Calculated properties

- bare RuAl (110) substrate, surface Ru atom (bonded to 6 Al and 4 Ru, and to Cl and Al of the adsorbate; 0.1 Å above the adsorbate-free surface's top heavy atom; one of 2 alike) beside intact adsorbed AlCl3, adsorbed at an areal density of 1.00/nm²: r²SCAN ΔSCF on r²SCAN+rVV10 geometries (remark: its lab check passed, but had no case like this; at best metastable, as a reacted form is lower) Ru 3d5/2 binding energy shift relative to the substrate peak 0.14 eV, initial-state Ru 3d5/2 chemical shift referenced to the substrate signal 0.20 eV, final-state contribution to the Ru 3d5/2 core-level shift relative to the substrate peak -0.06 eV